DFT results

MgNiPtZn (space group F-43m), on the lattice of MgIrPtZn; HSE06 (remark: doubtful: the cells may be in different spin or electronic states, so their differences needn't come from the stated change); DOS near EF (about ±0.2 eV) 0.251 states/eV per atom
Ag2AuSn2 (space group P3m1), at 3 GPa; r2SCAN (remark: doubtful: the cells may differ in a second way, such as a distortion that only some of them made, so their differences needn't come from the stated change); DOS near EF (about ±0.2 eV) 0.332 states/eV per atom